DFT results

We ran r2SCAN+rVV10 on the reaction O-H* + MoO2Cl2 → O-MoO2Cl* + HCl at a full inhibitor layer of CF3COOH (bound by CF3COOH + OH* → C2O2F3* + H2O; 3.4 per nm²), less one molecule per cell, on non-crystalline SiO$_{2}$ with 4.1 surface OH groups per square nanometer (surface cell area 1.45 nm²) (remark: one patch of a glass that a learned potential made; the slab has a lower form) and found that its TS bond length of the reacting H–Cl pair is 1.49 Å, its TS bond length of the reacting Mo–O pair is 2.04 Å, its TS bond length of the reacting O–H pair is 1.29 Å and its TS bond length of the reacting Mo–Cl pair is 2.68 Å.

We ran r2SCAN+rVV10 on the reaction O-H* + MoO2Cl2 → O-MoO2Cl* + HCl at a full inhibitor layer of bis(dimethylamino)dimethylsilane (bound by SiMe2(NMe2)2 + H* → SiC4H12N* + C2H7N; 1.8 per nm²) on non-crystalline Al$_{2}$O$_{3}$ with 7.2 surface OH groups per square nanometer (surface cell area 1.11 nm²) (remark: one patch of a glass that a learned potential made; the slab has a lower form) and found that its TS bond length of the reacting H–Cl pair is 1.47 Å, its TS bond length of the reacting Mo–O pair is 1.90 Å, its TS bond length of the reacting O–H pair is 1.29 Å and its TS bond length of the reacting Mo–Cl pair is 3.05 Å.